Calculated properties

Crystal & Case & Functional & Shortest Ti_ads–Ru_surf bond distance [angstrom] \\
\hline
TiCl4(ads) on clean Ru(10-10) & coverage 1.09 per nm², intact & vdW-DF2 & 2.51 \\
Ti(OMe)4 adsorbed on bare RuAl(110) & coverage 1.00 per nm², intact & vdW-DF2 & 2.47 \\